Simulation summary

With PET-OMat-S (machine-learned potential), we obtain for BiCa8PTe4Br2 [C222, no. 21] (remark: without LO-TO splitting) a highest optical phonon frequency at Γ of 235 cm^-1.
Calculations on AlZr2B [R-3m, no. 166] with MACE-MPA-0 (machine-learned potential) (remark: without LO-TO splitting) yield a highest optical phonon frequency at Γ of 433 cm^-1.
With GGA-PBEsol, we obtain for MgAuSb [P63mc] (remark: without LO-TO splitting) a highest optical phonon frequency at Γ of 211 cm^-1.
With SevenNet-0 (machine-learned potential), we obtain for ZrPbN2 [R-3m, no. 166] (remark: without LO-TO splitting) a highest optical phonon frequency at Γ of 516 cm^-1.